Calculated properties

Crystal  Case  Theory  Remark  Log10 of the uptake rate on TiSi2(001) over that on Si3N4 (150 °C)  Log10 of the uptake rate on TiSi2(001) over that on Si3N4 (250 °C)  Log10 of the uptake rate on TiSi2(001) over that on Si3N4 (350 °C)
bare C54-TiSi2(001) versus amorphous Si3N4 with 4.3 NH2 and 4.3 NH per nm²  initial uptake of bis(acetylacetonato)dioxomolybdenum with no inhibitor, P_prec = 10 Pa  transition-state theory on r2SCAN+rVV10 (no better than guessing on published processes)  this method missed its lab check on sticking probabilities; first steps on ideal surfaces, not a film's selectivity; one patch of a glass that a learned potential made; the slab has a lower form; this approach missed its lab check on selectivity; uptake on Si3N4 may be too low; uptake on TiSi2(001) may be too high  1.2  2.2  3.0